Calculated properties

Formula  Symmetry  Case  Functional  Mean outward relaxation of the nearest neighbours around the defect [Å]  Largest displacement of a host atom [Å]
Ga3 In3 P1 Sb5  Pmm2  neutral antisite Ga on the Sb sublattice (site 2 of 3), 24-atom supercell  DFT-r2SCAN  -0.167  0.208
Co5Pt6Ni  Immm  neutral Ni-on-Co antisite (site 2 of 3), 36-atom cell  DFT-r2SCAN  -0.001  0.036
Al2 Ga3 P3 Sb2  Cm  neutral antisite P on the Al sublattice, 30-atom supercell  DFT-r2SCAN  0.040  0.246
Ta₃VN₄ (tantalum vanadium nitride)  P6̄m2  neutral antisite vanadium on the Ta sublattice (site 2 of 2), 32-atom supercell  DFT-r2SCAN  -0.023  0.039